Computed values

Q: What does AM05 give for rhombohedral Ta5Si (space group R-3m, no. 166)?
A: The density of states within about 0.2 eV of the Fermi level is 0.798 states/eV per atom.

Task: estimate the DFT (PBEsol) result for orthorhombic Ba3SrH4N4 (space group Imm2, no. 44) (remark: doubtful).
Answer: mean electronic relative permittivity 4.770 and long-wavelength refractive index (mean over directions) 2.184

Task: estimate the SG4 result for tetragonal Li2MgCdSb2 (space group P-4m2, no. 115).
Answer: volume 24.0 Å³ per atom

Task: estimate the HSE06 hybrid DFT result for tetragonal CdCo3O4 (space group P-4m2, no. 115) (remark: not the ground state).
Answer: bulk modulus 134 GPa

Task: estimate the HSE06 hybrid DFT result for orthorhombic Cs2PdO2 (space group Cmc21, no. 36).
Answer: electron effective mass 0.85 electron masses

Q: What does LDA (VWN) give for rhombohedral TaV2N3 (space group R32, no. 155)?
A: The density of states within about 0.2 eV of the Fermi level is 0.134 states/eV per atom.

Q: What does r2SCAN meta-GGA give for rhombohedral Sn2Ge2SSe3 (space group R3m, no. 160) (uniaxially strained by +1.5% along [11-20])?
A: The mean transverse strain is -0.716 %.

Task: estimate the DFT (PBEsol) result for tetragonal MoRu5Al4 (space group P4/mmm, no. 123).
Answer: bulk modulus 233 GPa

Q: What does PET-MAD-S 1.6 (machine-learned potential) give for monoclinic CsRbLi3I5 (space group Cm, no. 8)?
A: The bulk modulus is 12 GPa.

Task: estimate the evGW@r2SCAN result for GaBP2 (space group R3m) (+1% biaxial strain in the (0001) plane).
Answer: calculated smallest direct gap 2.168 eV

Task: estimate the DFT (PBEsol) result for rhombohedral HfHgS2 (space group R-3m, no. 166).
Answer: formation energy -1.15 eV per atom

Task: estimate the PET-OMat-S (machine-learned potential) result for rhombohedral CsNa2LaBr6 (space group R3, no. 146) (remark: without LO-TO splitting).
Answer: highest zone-center phonon 166 cm⁻¹